formula & symmetry & experimental value & theory & result \\
\hline
K2PbS3 & Cmc2_1 & - & r²SCAN+rVV10 & calculated band gap 0.97 eV \\
Tl2AgCuF6 & Fm-3m & - & HSE06+D3 & calculated band gap 2.00 eV \\
LaY4N5 & R-3m & - & r2SCAN & density 6.08 g/cm³; energy above competing phases 29 meV/atom; cohesive energy 6.28 eV/atom \\
SmSn4Sb3Te2 & R-3m & - & r2SCAN & density 6.56 g/cm³; energy above competing phases 69 meV/atom; states at Fermi level 0.44 per eV per atom \\
tolovkite (IrSbS) & - & - & HSE06 & calculated band gap 2.21 eV \\
KBF4 & F-43m & KBF4 (Pnma): formation enthalpy -1887 kJ/mol (single crystal, 298 K, reaction calorimetry) & HSE06 & formation energy -3.12 eV per atom \\
K3Tb(PO4)2 & P2_1/m & - & r2SCAN & density 3.99 g/cm³; energy above competing phases -45 meV/atom \\
(NH4)2RuCl6 & I4/mmm & - & r²SCAN+rVV10 & largest atomic moment 1.33 μB; magnetisation 0.00 T \\
ordered K0.5Na0.5InTe2 & I422 & - & HSE06 & calculated least direct gap 1.79 eV \\
Sc2Zr3Pt3 & P6_3/mcm & - & r2SCAN & density 10.08 g/cm³; energy above competing phases 67 meV/atom; cohesive energy 6.24 eV/atom; states at Fermi level 0.81 per eV per atom \\
RbSnP & P6_3mc & - & HSEsol & formation energy -0.37 eV per atom \\
CrF2 & Pbam & CrF2 (monoclinic, P21/c): density 3.79 g/cm³ & r²SCAN+U & density 3.67 g/cm³; energy above competing phases 45 meV/atom \\
Rb2O2 & I41/amd & Rb2O2 (Immm): formation enthalpy -1.223 eV/atom (298 K) & r2SCAN & formation energy -0.99 eV per atom \\
BaSiSe3 & C2/m & - & r²SCAN+rVV10 & volume 30.1 Å³ per atom \\
Ba2CrNpO6 & P4/mbm & - & r2SCAN & formation energy -3.06 eV per atom \\
TlNdS2 & R-3m & - & r2SCAN & bulk modulus 46 GPa \\